Computed values

According to HSE06, hexagonal Ti5Si3 has a DOS near EF (about ±0.4 eV) of 0.412 states/eV per atom.

According to AM05, Mo3 Nb3 Pt2 [R32] (remark: doubtful) has a DOS near EF (about ±0.4 eV) of 1.121 states/eV per atom.

According to PBEsol, neutral C in an interstitial position (C_i) in Cu1 In2 Pt9 [P4/mmm] (24-atom simulation cell) has a DOS near EF (about ±0.4 eV) of 0.702 states/eV per atom.

According to r2SCAN, a neutral Rh-on-Ge antisite defect (Rh_Ge) (site 4 of 4) in Ge4 Ir1 Rh3 [Pm] (32-atom simulation cell) has a DOS near EF (about ±0.4 eV) of 0.473 states/eV per atom.

According to r2SCAN, Ge2 Sn1 [I4_1/amd] has a DOS near EF (about ±0.4 eV) of 0.060 states/eV per atom.

According to BEEF-vdW, a neutral Ni monovacancy (V_Ni) (site 1 of 4) in Nb1 Ni8 Pt3 [P3m1] (36-atom simulation cell) has a DOS near EF (about ±0.4 eV) of 1.305 states/eV per atom, a spin polarization P close to the Fermi level of -31.81 %, a cell spin magnetic moment of 9.193 μ_B and a maximum site-projected spin moment of 0.580 μ_B.

According to HSE06, Cu2 Pd1 Se4 [Imma] has a DOS near EF (about ±0.4 eV) of 0.452 states/eV per atom.

According to SCAN+rVV10, Pb on the In site (Pb_In) in B1 Hf4 In2 N1 [P-3m1] (substituted fraction x = 1/8) has a DOS near EF (about ±0.4 eV) of 0.350 states/eV per atom.